Crystal	System	Functional	Remark	Decadic logarithm of the rate of uptake on H-terminated Ge normalised to that on SiO2 (lower bound, 400 °C)	Decadic logarithm of the rate of uptake on H-terminated Ge normalised to that on SiO2 (lower bound, 500 °C)	Decadic logarithm of the rate of uptake on H-terminated Ge normalised to that on SiO2 (lower bound, 600 °C)	High end of the range of log10(rate of uptake on Ge with H termination / rate on SiO2) at 400 °C	High end of the range of log10(rate of uptake on Ge with H termination / rate on SiO2) at 500 °C	High end of the range of log10(rate of uptake on Ge with H termination / rate on SiO2) at 600 °C
hydrogen-terminated germanium (100) (2×1, one hydrogen per dimer atom) compared to amorphous SiO2 with 4.1 OH groups per square nanometer	initial uptake of PH3 with no inhibitor, precursor at 10 Pa	transition-state theory on r2SCAN+rVV10 (no better than guessing on published processes)	this method missed its lab check on sticking probabilities; first steps on ideal surfaces, not a film's selectivity; one patch of a glass that a learned potential made; the limits are for a further step that takes 1 s or no time; the slab has a lower form; this approach missed its lab check on selectivity	2.4	0.8	0.7	9.7	9.2	8.3